compound & system & method & remark & segregation energy from the sixth atomic layer to the second atomic layer (a fourfold site) (negative if favourable) [eV] & segregation energy from the sixth atomic layer to the second atomic layer (a threefold site) (negative if favourable) [eV] & layer-6-to-layer-4 segregation energy, negative values favour segregation [eV] \\
\hline
clean GaAs(001) β2(2×4) & neutral Al atom on Ga's site, surface supercell of 2.55 nm² & rev-vdW-DF2//r²SCAN+rVV10 & r2SCAN+rVV10 missed its lab check & 0.06 & 0.27 & 0.00 \\